First-principles data

When EtSH adsorbed on fluorinated α-Al2O3(0001), with 5.1 terminal F and 5.1 bridging F per nm² (molecular adsorption, coverage 0.73 nm⁻²) is calculated with r²SCAN+rVV10, the shortest S(adsorbate)-Al(surface) bond length is 2.43 Å and the largest change in S-C bond length on adsorption is 0.018 Å. We ran RPBE//rev-vdW-DF2 on cyclic C(CH₃)(SiI)CHCHCHCH adsorbed on the Si-terminated HfSi(210) surface (lattice parameters b < c < a) (remark: the same calculation in rev-vdW-DF2 missed its lab check; some starts fell apart, so it may be short-lived) and found that its formation energy relative to CH₄(g), SiH₄(g), HI(g) and H₂(g) is 6.14 eV. We ran transition-state theory on r²SCAN+rVV10 on a single W adatom on Ag(111) under 1.5% of biaxial compression (remark: not checked against measurements; only a scale, as the barrier is under 3 kT) and found that its adatom hop rate per path along the easy diffusion direction at 25 °C is 2.8e+11 s⁻¹, its adatom hop rate per path along the easy diffusion direction at 100 °C is 3.6e+11 s⁻¹, its adatom hop rate per path along the easy diffusion direction at 250 °C is 4.9e+11 s⁻¹ and its adatom hop rate per path along the easy diffusion direction at 400 °C is 5.7e+11 s⁻¹. We ran r²SCAN+rVV10//rev-vdW-DF2 on the surface reaction MoOCl₄_ad → MoOCl₃_ad + Cl_ad on Si-terminated MoSi₂(112) (tetragonal phase) in the presence of 7.3 coadsorbed H per nm² (simulation cell of 1.24 nm² in the surface plane) (remark: the same calculation in rev-vdW-DF2 missed its lab check on clean surfaces' barriers; the saddle has no imaginary mode on a rigid slab; the surface itself rearranges; the layer rearranges into a higher form than its reference, and a lower one may exist; any barrier to entering the layer is left out) and found that its energy of the activated complex relative to the reactant in the gas phase is -2.43 eV. We ran r2SCAN on YPt2Si2 (I4/mmm) (remark: the lattice has imaginary phonons at 295 K in one or more functionals) and found that its lattice parameter c is 9.8207 Å. We ran binary-encounter-Bethe (BEB) theory on G0W0 levels//ωB97X-D3(BJ) on gaseous Cu(NMe2)2 (name: bis(dimethylamido)copper) (remark: not checked against measurements) and found that its 8 eV total electron ionisation (EI) cross-section is 0.168 Å², its 10 eV total electron ionisation (EI) cross-section is 0.775 Å², its 12 eV total electron ionisation (EI) cross-section is 1.70 Å², its 15 eV total electron ionisation (EI) cross-section is 3.65 Å², its 20 eV total electron ionisation (EI) cross-section is 8.11 Å² and its 30 eV total electron ionisation (EI) cross-section is 14.6 Å². When the product complex for the gas-phase protonolysis reaction Ir(CH₃O)F₅ + CH₃OH → Ir(CH₃O)₂F₄ + HF (on the quartet potential energy surface) is calculated with r²SCAN-D4//ωB97X-D3(BJ) (remark: not checked against measurements; strong spin-orbit coupling is left out), the relative enthalpy ΔH at 298 K (isolated reactants taken as zero) is -73.2 kJ/mol. We ran r2SCAN on a Zn atom (bonded to 4 O and 1 H; to 5 O without the defect; 2.16 Å from the defect) at an O vacancy holding two H (charge +2; as one H on metal and a hydroxyl; the missing O was bonded to 1 In and 3 Zn; nearest metals In at 1.9 Å, Zn at 2.2 Å, Zn at 2.2 Å, Zn at 2.3 Å and In at 3.3 Å) in amorphous In-Zn-O with In:Zn = 1:3 (remark: such values missed their lab check; a learned potential made the glass) and found that its zinc-67 quadrupolar coupling C_Q is -17.5 MHz and its electric-field-gradient (EFG) asymmetry η is 0.73. When the (N_P–Hᵢ) defect complex in ZB indium monophosphide (charge 0, spin 1/2, about C3v symmetry, nucleus: In with 4 P at 2.55 to 2.56 Å, 4.07 Å from the atom with the most spin, mean of 3 alike) is calculated with HSE06, the spin density integrated over the atom's Voronoi cell is 0.019 electrons, the s contribution to the site's PAW-sphere spin magnetisation is 0.006 electrons, the integrated p spin density inside the atomic PAW sphere is 0.009 electrons and the d-projected spin magnetization within the atom's PAW sphere is 0.004 electrons. We ran PBEsol ΔSCF on r²SCAN+rVV10 geometries on a C atom (in C13H17HfO; bonded to 3 C and Hf; one of 2 alike) of reacted Hf(MeCp)2Me(OMe) (split into C13H17HfO (on Mo and O) and CH3 (on Mo)) on Mo(110) slab with a p(2×1) array of O adatoms in threefold-coordinated hollows (½ monolayer) (adsorbed at an areal density of 0.55/nm²) (remark: not checked against measurements; other products may be lower) and found that its core-level C 1s binding-energy shift (relative to C bonded to 3 C and Hf in gaseous Hf(MeCp)2Me(OMe), after adding the adsorbate-free surface's work function) is 0.03 eV. We ran r2SCAN on an O atom (bonded to 2 In and 2 Zn at 1.91 to 2.34 Å) in amorphous In-Zn-O with In:Zn = 5:1 (defect-free, melt-quenched sample 5) (remark: such values missed their lab check; a learned potential made the glass) and found that its C_Q(¹⁷O) is 1.14 MHz and its electric-field-gradient (EFG) asymmetry η is 0.57. We ran harmonic transition-state theory on RPBE//rev-vdW-DF2 on the fragmentation of adsorbed WO₂Cl₂ into adsorbed WOCl₂ and one oxygen adatom on the Si-terminated (112) face of tetragonal WSi₂ with silicon predeposited at an areal density of 14.5 atoms/nm² (simulation cell of 1.24 nm² in the surface plane) (remark: the surface itself rearranges; the saddle has no imaginary mode on a rigid slab; the search may have missed a lower arrangement of the layer; the saddle is mainly another motion than the bond's breaking; may be too fast, as any rise to the separated fragments isn't counted) and found that its 200 °C forward rate constant, log10(k/s⁻¹) is 1.7, its 300 °C forward rate constant, log10(k/s⁻¹) is 3.5 and its 400 °C forward rate constant, log10(k/s⁻¹) is 4.7. We ran LAK on r²SCAN geometries on an O atom (bonded to 2 Ga and 1 Zn; 2.84 Å from the defect) at interstitial H (charge -1; as H on metal; nearest metals Ga at 1.7 Å, Zn at 1.9 Å, Ga at 2.5 Å, Ga at 2.6 Å and Ga at 3.2 Å) in a-InGaZnO (In:Ga:Zn = 1:4:1) (remark: such values missed their lab check; a learned potential made the glass; usually not the lowest form at this charge) and found that its C_Q(¹⁷O) is 5.04 MHz. We ran optB88-vdW//rev-vdW-DF2 on the reaction RuCl4* + H* → RuCl3* + HCl* on Ru/Si-terminated CsCl-type RuSi(110) precovered with 12.3 H per nm² (simulation cell of 0.97 nm² in the surface plane) (remark: the same calculation in rev-vdW-DF2 missed its lab check on clean surfaces' barriers; the surface itself rearranges; the layer rearranges into a higher form than its reference, and a lower one may exist) and found that its activation barrier from reactants adsorbed at infinite separation is 0.78 eV. We ran HISS on the (Mg_Hf–Hᵢ) defect complex in ordered Hf₀.₅Zr₀.₅O₂ (No. 7) (M_tot = 1 μ_B at q = +2, M_tot = 0 μ_B at q = +1, metastable state at q = +1) (remark: such values missed their lab check) and found that its FWHM at 0 K of the luminescence from electron capture by a centre of charge +2 is 0.57 eV. We ran HSE06 ΔSCF on r²SCAN+rVV10 geometries on an O atom (bonded to H and C; donating an H bond to O) of intact adsorbed EtCOOH on hydroxylated m-ZrO₂(-111) slab with 4.5 bridge-bonded OH per nm² of surface (adsorbed at an areal density of 0.75/nm²) (remark: its lab check passed, but had no case like this; at best metastable, as a reacted form is lower; a bond of the surface opens) and found that its O 1s binding energy (referenced to the vacuum level of the adsorbate-free surface, calibrated to one measured line) is 537.48 eV and its O 1s CLS relative to the substrate component is 2.84 eV. When polar orthorhombic (Pca21) Hf0.5Zr0.5O2 with Ba on 6.25% of the cation sites and compensating vacancies on 3.12% of the O sites ((111) film at -2% biaxial strain, one quasi-random Hf15Zr15Ba2O62 cell, uniform polarization reversal with oxygen crossing the cation planes, through Pbcm) is calculated with LDA (remark: the same calculation in r2SCAN+rVV10 missed its lab check; real films switch at far lower fields), the homogeneous-switching coercive field from the path's steepest slope, forward is 15.9 MV/cm and the backward intrinsic coercive field (maximum-slope estimate from the switching path) is 17.7 MV/cm. We ran r2SCAN on an O atom (bonded to 3 Ga; 2.64 Å from the defect) at interstitial H (charge +1; as a hydroxyl; nearest metals Ga at 2.4 Å, Ga at 2.5 Å, Ga at 2.5 Å, Zn at 3.0 Å and Ga at 3.1 Å) in amorphous Ga-Zn-O with Ga:Zn = 5:1 (remark: such values missed their lab check; a learned potential made the glass) and found that its C_Q(¹⁷O) is 5.65 MHz and its electric-field-gradient (EFG) asymmetry η is 0.56. When the reaction S-H* + AlMe3 → S-AlMe2* + CH4 (first ligand exchange) on zinc-blende ZnS(110), with one H₂S for each top Zn, a third of them split into SH and H (1.22 nm² slab cell) is calculated with r²SCAN+rVV10 (remark: not checked against measurements; the reference surface relaxed to a lower form), the pre-reaction adsorption energy, negative when bound is -0.96 eV, the energy of the separated products relative to the separated reactants is -2.51 eV, the pre-desorption reaction energy, from separated reactants to adsorbed products is -2.68 eV and the desorption energy of the volatile product is 0.17 eV. We ran r²SCAN on r²SCAN+rVV10 geometries on a Cl atom (in Cl3HOV; bonded to V; one of 2 alike) of the adsorbed product of the step O-H* + VOCl3 → O-VCl3(OH)* on α-cristobalite SiO₂(101) with 4.9 Q³ silanols/nm² (adsorbed at an areal density of 0.61/nm²) (remark: the product may have lower forms) and found that its Bader charge on Cl in the ground state is -0.41 e, its atoms-in-molecules (AIM) charge on Cl with the core vacancy present and its charge counted is 0.12 e, its extra electrons in the adsorbate's Bader volumes with the core hole relative to the ground state (overestimate of charge transfer) is 0.19 and its CLS_max − CLS_min for Cl 2p3/2 over like atoms (initial state) is 0.18 eV. When a surface N atom (bonded to 3 Ga, and to Si of the adsorbate; 0.1 Å above the adsorbate-free surface's top heavy atom) beside reacted SiH2I2 (split into H2ISi (on Ga and N) and I (on Ga)) on clean (10-10) surface of GaN (adsorbed at an areal density of 1.01/nm²) is calculated with r²SCAN on r²SCAN+rVV10 geometries (remark: other products may be lower), the Bader charge on N in the ground state is -1.88 e and the atoms-in-molecules (AIM) charge on N with the core vacancy present and its charge counted is -1.51 e. We ran HSE06 on C on Si's site with added H near the interface of nitrided SiO2 on the polar faces of 4H-SiC (0.7 Å into the 4H-SiC from interface 1, the Si face, (0001), of 4H-SiC against nitrided SiO2) (remark: one site in one model) and found that its net magnetic moment (spin only) in charge state -1 is 0.00 μB. When the cleavage of the Zr–O bond of the zirconium silicate cluster model ZrF₃-OSi(OH)₃ by OH⁻ in water (3 extra explicit H2O, [etchant] = 1 M, hydrolysis pathway) is calculated with ωB97M-V/C-PCM//B3LYP-D4 (remark: this method missed its lab check; the change with temperature is unreliable; the metal has fewer neighbors than in many solids, so may react far more easily than its film; the metal may hold too few waters; ωB97M-V's barriers on metals are below measured ones; forms with a further bridge, which can be much lower, were left out), the log10(k_Eyring/s⁻¹) per bond at 80 °C with 1 mol/L etchant is 3.6. We ran r²SCAN+rVV10 on the band of the Hf-N stretch of NH2 bonded to Hf and N (mixed with the symmetric Hf-N stretch of NH2 bonded to Hf and Si; one mode per cell) at the reacting site after the step N-HfCl3* + N2H4 → N-HfCl2(NHNH2)* + HCl (earlier: HfCl4 binds at N-H and loses Cl as HCl) on β-Si3N4(0001) with 6.0 NH2 and 6.0 NH per nm² (1.5 nm² cell) (remark: such values missed their lab check in r2SCAN+rVV10; the product may have lower forms; less sure, as it couples to atoms that were held) and found that its harm. freq. is 317 cm⁻¹ and its harmonic vibrational frequency upon H-to-D isotopic substitution is 290 cm⁻¹.